Simulation summary

DFT-PBEsol run on orthorhombic Ti₂Ta₂Ru₅Al in Amm2, under uniaxial strain of -2% in the [001] direction finished: calculated band-gap energy = 0.00 eV
PBE0 run on Ba2SrTi3O9 in Pmm2, +2% uniaxial strain along [010], other dimensions held finished: calculated band-gap energy = 3.99 eV
DFT-PBE run on monoclinic HfZrTi₂O₈ in Cm, +1.12% shear, axes [010] and [100] finished: calculated band-gap energy = 2.83 eV
DFT (LDA) run on tetragonal Ba₃HfTi₂O₉ in P4/mmm, under an applied pressure of 9 GPa finished: calculated band-gap energy = 1.81 eV
DFT-r2SCAN run on cubic Cs₄SeS₄ in P-43m, ε_biax = +3% in the (111) plane finished: calculated band-gap energy = 1.59 eV
DFT-PBE run on orthorhombic Ge₃HfO₈ in Immm finished: calculated band-gap energy = 1.71 eV
DFT-PBEsol run on ZrS2 in P21/c, +1.5% uniaxial strain along [001] finished: calculated band-gap energy = 0.49 eV; vs observed: unstrained ZrS2 (1T, P-3m1): band gap = 1.68 eV
DFT-PBEsol run on trigonal Co₃PdNi₂ in P3m1 finished: calculated band-gap energy = 0.00 eV
HSE06@PBE run on monoclinic In₆Ga₂Te₃Se₅ in Pm finished: calculated band-gap energy = 0.75 eV
PBE0 run on orthorhombic BN (boron nitride) in Fmm2, under uniaxial strain of -3% in the [010] direction finished: calculated band-gap energy = 5.27 eV; vs observed: unstrained BN (phase not stated): band gap = 6.4 eV (300 K, indirect)
HSE06@PBE run on alpha-quartz GeO2 in P3121, -1.2% biaxial strain in the (0001) plane finished: calculated band-gap energy = 5.27 eV; vs observed: unstrained GeO2 (hexagonal, quartz type, P3121): band gap = 6.6 eV
DFT-PBEsol run on rutile manganese difluoride in P4₂/mnm (remark: doubtful) finished: calculated band-gap energy = 0.75 eV; vs observed: band gap = 9.0 eV (rutile)